Computed values

We ran DFT-r2SCAN on LaIrPH in P4/nmm, #129 and found that its n(La 5d) per atom summed over filled states is 2.1, its occupied La 5d band center relative to the Fermi level is -3.40 eV, its n(La 4f) per atom summed over filled states is 0.2, its occupied La 4f band center relative to the Fermi level is -2.19 eV, its n(Ir 5d) per atom summed over filled states is 7.7 and its occupied Ir 5d band center relative to the Fermi level is -4.17 eV. When Zr6RhZn5 in Immm is calculated with DFT-r2SCAN, the n(Zr 4d) per atom summed over filled states is 3.4, the occupied Zr 4d band center relative to the Fermi level is -2.05 eV, the n(Rh 4d) per atom summed over filled states is 8.3, the occupied Rh 4d band center relative to the Fermi level is -3.24 eV, the n(Zn 3d) per atom summed over filled states is 9.9 and the occupied Zn 3d band center relative to the Fermi level is -7.52 eV.